With rev-vdW-DF2, we obtain for a parallel bilayer of WS2 in AbA AbA stacking (under a vertical pressure of 8 GPa, sites lettered from the bottom, anions in capitals) (remark: not checked against measurements; sensitive to the choice of valence shells) an energy (enthalpy) relative to AbA BcB stacking of 315.37 meV per unit cell and an interlayer spacing between the facing atomic planes of 3.128 Å.
With optB86b-vdW, we obtain for a parallel bilayer of MoSe2 midway between AbA BcB and AbA CaC stacking (under a vertical pressure of 4 GPa, sites lettered from the bottom, anions in capitals) (remark: not checked against measurements; sensitive to the choice of valence shells) an energy (enthalpy) relative to AbA BcB stacking of 42.81 meV per unit cell and an interlayer spacing between the facing atomic planes of 2.930 Å.
Calculations on a parallel bilayer of H-MoTe2 midway between AbA BcB and AbA CaC stacking (under a vertical pressure of 1 GPa, sites lettered from the bottom, anions in capitals) with LDA (remark: not checked against measurements) yield an energy (enthalpy) relative to AbA BcB stacking of 37.77 meV per unit cell and an interlayer spacing between the facing atomic planes of 3.367 Å.